[r²SCAN+rVV10] AgCl (100), reaction Ag(CO)* + CO(g) → Ag(CO)2* at a top Ag atom (originally bonded to 4 Cl), 1.81 nm² supercell (remark: not checked against measurements; a state may be metastable; the whole slab distorted, so it may not be the real surface): reaction energy ΔE for taking up the ligand = -0.14 eV
[detailed balance with unit sticking on r²SCAN+rVV10//rev-vdW-DF2] atomic F adsorbed on Al/Cu-terminated η2-CuAl(001) (axes b < c < a) (remark: the same calculation in rev-vdW-DF2 missed its lab check on binding energies): log10 of the rate constant for desorption in s⁻¹ at 200 °C = -45.5, log10 of the rate constant for desorption in s⁻¹ at 300 °C = -35.1, log10 of the rate constant for desorption in s⁻¹ at 400 °C = -27.7
[r²SCAN] W substituting for Ni at the Σ11 (113)[1-10] symmetric tilt grain boundary in fluorite NiSi2, one solute atom per 0.72 nm² (remark: not checked against measurements; the cut leaves faces that lie above the crystal's plain ones): effect of solute on work of separation, per solute atom, Rice-Wang (positive = cohesion-enhancing, negative = embrittling), without solute rearrangement to other surface sites = 1.27 eV, Δ(2γ_int), solute left at its as-cleaved site = 0.28 J/m2, ΔE_seg,surf vs substitutional site in bulk NiSi2, as-cleaved solute position, negative if bound = 0.54 eV
[r²SCAN] hexagonal beryllium oxide (BeO) in P63mc, no. 186, B4 structure, fully relaxed (pure) shear in the (0001)[2-1-10] system: length of the most stretched Be–O bond at 0% shear strain = 1.645 Å, length of the most stretched Be–O bond at 1.4% shear strain = 1.649 Å, length of the most stretched Be–O bond at 3.5% shear strain = 1.656 Å, length of the most stretched Be–O bond at 7% shear strain = 1.668 Å, length of the most stretched Be–O bond at 10.5% shear strain = 1.680 Å, length of the most stretched Be–O bond at 14% shear strain = 1.694 Å
[HSE06] wurtzite GaN in P63mc, F on N's site next to Fe on Ga's site, in its lowest form at each charge (remark: not checked against measurements): relaxation volume at charge +1, Fermi level at the top of the valence band = 7.9 Å^3, relaxation volume ΔV_rel of the +1 charge state, Fermi energy at the conduction band edge = 14.0 Å^3, rate of change of the formation energy with equibiaxial tensile strain in (001), charge +1, Fermi level at the top of the valence band = -186 meV/%, dE_f/dε for uniaxial stress ∥ [100] (ε > 0 in tension, q = +1, E_F = E_VBM, min. over orientations) = -67 meV/%, max ∂E_form/∂ε for [100] uniaxial stress, tension positive, maximum taken over orientations, charge state q = +1, ε_F = VBM = -56 meV/%
[r²SCAN+rVV10] BPSG (Si28B6P4O75 model, Si:B:P = 14:3:2), reaction Si-O + HCl → Si-Cl + H-O of one molecule with one Si-O bond, product structure from scission of a representative 1.6 Å bond in a 138° Si–O–Si bridge, target Si originally bound to 4 O, departing O to 2 Si (remark: the glass is a bond-switching model; the attacked bond doesn't fully break): net Bader charge of the silicon atom under attack = 3.21 e, Bader charge on the leaving O atom = -1.56 e, net atomic charge of the molecule's Cl from Bader analysis = -0.75 e, AIM charge on the hydrogen atom being transferred = 0.69 e
[PBEsol on HSE06 geometries] Al2O3 on (001) silicon, Si dangling bond (backed by two Si and one O) with P in place of the Si (charge -2; 0.5 Å into the Si from the interface; nearest its centre are P at 0.0 Å, Si at 2.2 Å and Si at 2.2 Å) in a stack (remark: atoms' shifts narrowly missed their lab check; one small model of the interface; includes a wider rearrangement of the stack; the defect has rebonded away from its first site): initial-state O 1s core-electron binding energy shift (ΔCEBE) induced by the defect on one atom lying 3.6 Å from its centre, the higher in value of 2 classes at that radius = -0.50 eV, initial-state shift in the 2p binding energy of one silicon atom caused by the defect centered 3.7 Å away = -0.32 eV, initial-state shift in the 2p binding energy of one silicon atom caused by the defect centered 3.8 Å away = -0.46 eV, initial-state shift in the 2p binding energy of one aluminum atom caused by the defect centered 3.8 Å away = -0.17 eV, defect-induced O 1s core-level binding energy shift (initial-state approximation, single atom at 3.9 Å from the defect centre, lower-valued of 2 groups there) = -0.41 eV, initial-state O 1s core-electron binding energy shift (ΔCEBE) induced by the defect on one atom lying 3.9 Å from its centre, the higher in value of 2 classes at that radius = -0.28 eV
[PBEsol on r²SCAN+rVV10 geometries] freestanding HfO2 membrane with (-111) faces and 6 cation layers, derived from the monoclinic P21/c polymorph, 1 Hf of the second cation layer replaced by Mg, with 1 O vacancy, per 44 Å² cell, no adsorbates (remark: not checked against measurements; includes a move of the O vacancy to the surface): Mg incorporation energy from rock salt MgO with monoclinic HfO2 formed = 1.297 eV per Mg, change in vacuum-level offset upon doping (face nearer the dopants minus far face) = -0.71 eV
[harmonic transition-state theory on optB88-vdW//rev-vdW-DF2] the reaction Ru(Me-amd)2(CO)2* + O* → Ru(Me-amd)2(CO)* + CO2* on Ru(0001), Me-amd: N,N'-dimethylacetamidinate (remark: the same calculation in rev-vdW-DF2 missed its lab check on barriers; the saddle is only one stage's, and another may be higher; a lower path, on which other bonds change too, may exist; the barrier may be far too high, as the path may not begin at the reactant's lowest pose; DFT didn't follow the whole path): log10 of the forward rate constant in s⁻¹ at 200 °C, per site at unit coverages = -10.1, log10 of the forward rate constant in s⁻¹ at 300 °C, per site at unit coverages = -5.9, log10 of the forward rate constant in s⁻¹ at 400 °C, per site at unit coverages = -3.1
[rev-vdW-DF2] hydroxylated α-Al2O3(0001) (15.3 bridging OH/nm²), ordered monolayer of the aminosilane C15H35NOSi (O-H* + R-SiMe2(NMe2) → O-SiMe2R* + HNMe2, R = 11-hydroxyundecyl), 3.41 molecules per square nanometre, with 2 in the computational cell (remark: this kind of calculation missed its lab check): monolayer thickness d between the uppermost atoms of the uncoated substrate and of the molecules, neglecting H = 11.3 Å
[optB88-vdW//rev-vdW-DF2] elementary step CHCHC* → C2H2* + C* on NiAl(100) with Al termination (remark: not checked against measurements): energy change of the surface reaction, each species adsorbed on its own = -0.90 eV
[binary-encounter-Bethe (BEB) theory on G0W0 levels//ωB97X-D3(BJ)] gaseous AuMe(C2H4), name: (ethylene)(methyl)gold (remark: not checked against measurements): total electron-impact ionization cross section at 70 eV = 16.2 Å², total electron-impact ionization cross section at 100 eV = 15.8 Å², total electron-impact ionization cross section at 200 eV = 12.6 Å², total electron-impact ionization cross section at 500 eV = 7.42 Å², total electron-impact ionization cross section at 1000 eV = 4.51 Å²